First-principles data

With RPBE//rev-vdW-DF2, we obtain for adsorbed CH2CHCH on Al/Co-terminated CoAl(110) (remark: the same calculation in rev-vdW-DF2 missed its lab check) a formation energy (reference species: CH4(g), H2(g)) of 3.70 eV.